Computed values

Formula & Space group & System & Functional & Remark & Total magnetic moment per cell [μB] & Highest spin moment of any atom [μB] \\
\hline
TiAg$_{2}$BaS$_{4}$ & I222, #23 & neutral Ti-on-Ag antisite (Ti$_\text{Ag}$), supercell size: 32 atoms & DFT-r2SCAN & - & 3 & 1.170 \\
ZrSi$_{5}$N$_{8}$ & I$\bar{4}$, #82 & neutral N vacancy (V$_\text{N}$) (next to 3 Si), supercell size: 28 atoms & DFT-r2SCAN & - & 1 & 0.205 \\
Ga$_{2}$In$_{2}$SSe$_{3}$ & P3m1, #156 & Hg at the Ga position (Hg$_\text{Ga}$) (next to 1 Ga and 3 Se), substitution level 1/8 & PBE+D3 & doubtful & 0.383 & 0.024 \\
Zn$_{6}$CdO$_{7}$ & C2/m, #12 & N at the O position (N$_\text{O}$) (site 1 of 4), doped with 14.3% nitrogen & PBE0+D4 & doubtful & 0.440 & 0.228 \\